Calculated properties

Crystal & Symmetry & Method & Energy of mixing from MgTe and ZnTe in the P63mc structure [meV/atom] \\
\hline
monoclinic ordered Mg$_{0.375}$Zn$_{0.625}$Te & Cm & r2SCAN+D3(BJ)-ATM & 16.87 \\